Simulation summary

Calculations on a silicon dangling bond with two O back-bonds and one Si back-bond near the SiO2/Si(110) interface (1.4 Å into the amorphous SiO2 from interface 1, total charge 0, reaction: among the atoms of Si• + H2S, a step that breaks S-H and forms Si-H) with LC-ωPBE (remark: one path at one site in one model; the products have a lower arrangement; not checked against measurements) yield a relative energy of the final state (zero: separated neutral dangling bond and H2S gas molecule) of 0.49 eV.